Simulation summary

monoclinic ZrSnSe4 [P2/m] was studied in r²SCAN, where its N(E) within ~0.2 eV of EF equals 0.165 states/eV per atom. Within r²SCAN, Hf4InGaN2 [P-6m2] is found to have a N(E) within ~0.2 eV of EF of 0.284 states/eV per atom. Within r2SCAN-L, ZrRh2Cu [Fm-3m] (on the lattice of NbRh2Cu) is found to have a N(E) within ~0.2 eV of EF of 0.852 states/eV per atom and a ⟨vF⟩ of 2.776 10⁵ m/s. Within HSE06, Cu3Sn [P63/mmc] (remark: doubtful) is found to have a N(E) within ~0.2 eV of EF of 0.216 states/eV per atom. α-Ti [P63/mmc] was studied in vdW-DF3-opt2, where its N(E) within ~0.2 eV of EF equals 1.129 states/eV per atom and its ⟨vF⟩ equals 2.708 10⁵ m/s. Within r²SCAN, BaInAlGe2 [P3m1] is found to have a N(E) within ~0.2 eV of EF of 0.079 states/eV per atom. orthorhombic TaNbTiN3 [Amm2] (in the unit cell of TaNbVN3) was studied in r²SCAN, where its N(E) within ~0.2 eV of EF equals 0.465 states/eV per atom, its isotropically averaged Drude plasma energy equals 3.281 eV and its mean ρ0 × λ over crystal directions equals 14.87 10⁻¹⁶ Ω m². Within GGA-PBEsol, LaMoGeN [P4/nmm] is found to have a N(E) within ~0.2 eV of EF of 0.445 states/eV per atom. orthorhombic W2Ru3Al3 [Amm2] was studied in r2SCAN+SOC, where its N(E) within ~0.2 eV of EF equals 0.396 states/eV per atom. Heusler ScNi2Sn [Fm-3m] was studied in r²SCAN, where its N(E) within ~0.2 eV of EF equals 0.600 states/eV per atom, its ⟨vF⟩ equals 3.911 10⁵ m/s, its isotropically averaged Drude plasma energy equals 3.931 eV and its mean ρ0 × λ over crystal directions equals 13.52 10⁻¹⁶ Ω m². Within HSE06, CaPtAl2 [R3m] (on the lattice of BaPtAl2) is found to have a N(E) within ~0.2 eV of EF of 0.394 states/eV per atom and a ⟨vF⟩ of 7.668 10⁵ m/s. Within GGA-PBEsol, tetragonal ZrTiGe2Sb2 [P4mm] is found to have a N(E) within ~0.2 eV of EF of 0.396 states/eV per atom, a Hill shear modulus of 86.03 GPa, a Hill-averaged Young's modulus of 204.8 GPa, an elastic stiffness constant C11 of 197.7 GPa, an elastic stiffness constant C12 of 70.71 GPa and an elastic stiffness constant C13 of 57.81 GPa. Within TASK, rhombohedral In4AsSb3 [R3m] is found to have a N(E) within ~0.2 eV of EF of 0.022 states/eV per atom. Within GGA-PBEsol, tetragonal ZrTaIr6 [P4/mmm] is found to have a N(E) within ~0.2 eV of EF of 0.495 states/eV per atom, a Hill shear modulus of 198.7 GPa, a Hill-averaged Young's modulus of 495.2 GPa, an elastic stiffness constant C11 of 617.8 GPa, an elastic stiffness constant C12 of 121.1 GPa and an elastic stiffness constant C13 of 232.9 GPa. Within HSE06, tetragonal Ti2Ni3Al [P4/mmm] is found to have a N(E) within ~0.2 eV of EF of 0.586 states/eV per atom, a Hill shear modulus of 65.90 GPa, a Hill-averaged Young's modulus of 174.8 GPa, an elastic stiffness constant C11 of 235.2 GPa, an elastic stiffness constant C12 of 119.0 GPa and an elastic stiffness constant C13 of 140.7 GPa. Within r2SCAN+SOC, NbPtCu4 [F-43m] (+1.6% biaxial strain in the (110) plane) is found to have a N(E) within ~0.2 eV of EF of 0.577 states/eV per atom, an E_strained − E_unstrained of 6.936 meV atom⁻¹ and an avg. in-plane stress (+ = tension) of 5.244 GPa. orthorhombic MnP [Cmcm] was studied in LDA, where its N(E) within ~0.2 eV of EF equals 0.734 states/eV per atom and its ⟨vF⟩ equals 2.031 10⁵ m/s. Within MS-PBEl, hexagonal LaIr [P63/mmc] is found to have a N(E) within ~0.2 eV of EF of 0.404 states/eV per atom and a ⟨vF⟩ of 4.461 10⁵ m/s. orthorhombic Ag4ZnCuAl2 [Cmmm] (in the unit cell of Pd4ZnCuAl2) was studied in vdW-DF-cx, where its N(E) within ~0.2 eV of EF equals 0.222 states/eV per atom. cubic LaAgZn2 [F-43m] (in the unit cell of ScAgZn2) was studied in GGA-PBEsol, where its N(E) within ~0.2 eV of EF equals 0.286 states/eV per atom, its ⟨vF⟩ equals 5.583 10⁵ m/s, its isotropically averaged Drude plasma energy equals 3.873 eV and its mean ρ0 × λ over crystal directions equals 21.03 10⁻¹⁶ Ω m². tetragonal Mg4SnSb [P4/mmm] was studied in LDA (remark: doubtful), where its N(E) within ~0.2 eV of EF equals 0.370 states/eV per atom. rhombohedral Ti3MoC4 [R-3m] was studied in r²SCAN, where its N(E) within ~0.2 eV of EF equals 0.262 states/eV per atom. Within SG4, tetragonal TaNbAg [P4/nmm] is found to have a N(E) within ~0.2 eV of EF of 0.643 states/eV per atom. Within WC, AgAuIn4 [P4/mmm] (on the lattice of NiAuIn4) is found to have a N(E) within ~0.2 eV of EF of 0.317 states/eV per atom. Within HSE06, tetragonal Cu4S3O [I-42m] (under 5 GPa) is found to have a N(E) within ~0.2 eV of EF of 0.320 states/eV per atom. triclinic Ta8MnMo [P-1] (under 2.5 GPa) was studied in rev-vdW-DF2, where its N(E) within ~0.2 eV of EF equals 0.898 states/eV per atom. trigonal Ni2Ga2Sn [P-3m1] was studied in GGA-PBEsol, where its N(E) within ~0.2 eV of EF equals 0.264 states/eV per atom. Within WC, cubic NbAgCo4 [F-43m] is found to have a N(E) within ~0.2 eV of EF of 1.408 states/eV per atom, a spin polarization around the Fermi energy of -56.93 % and a maximum local spin moment of 0.821 μB. Within LDA, trigonal HfMo2Si2C5 [P3m1] is found to have a N(E) within ~0.2 eV of EF of 0.360 states/eV per atom. W2Al [I4/mcm] was studied in GGA-PBEsol, where its N(E) within ~0.2 eV of EF equals 0.626 states/eV per atom, its Hill shear modulus equals 111.7 GPa, its Hill-averaged Young's modulus equals 290.7 GPa, its elastic stiffness constant C11 equals 362.8 GPa, its elastic stiffness constant C12 equals 221.0 GPa and its elastic stiffness constant C13 equals 154.9 GPa. Within rMS-RPBEl, TaV2 Laves phase [Fd-3m] is found to have a N(E) within ~0.2 eV of EF of 1.530 states/eV per atom. C49 HfGe2 was studied in mTASK, where its N(E) within ~0.2 eV of EF equals 0.241 states/eV per atom.